Simulation summary

[MACE-MPA-0 (machine-learned potential)] Al2Np in #191: modulus of rigidity (Hill average) = 44.47 GPa, E_Hill = 104.2 GPa, second-order elastic constant C11 = 103.5 GPa, second-order elastic constant C12 = 38.27 GPa, second-order elastic constant C13 = 27.07 GPa, second-order elastic constant C33 = 86.84 GPa
[PET-OMat-S (machine-learned potential)] CaCsMgRbSb2 in #6, 2/2 SL: modulus of rigidity (Hill average) = 11.15 GPa, E_Hill = 27.80 GPa, Poisson's ratio (Voigt–Reuss–Hill average) = 0.247, longitudinal wave speed c_L in a polycrystal = 2.994 km s⁻¹, v_t (polycrystal) = 1.736 km s⁻¹, Debye temperature from elastic constants = 168.6 K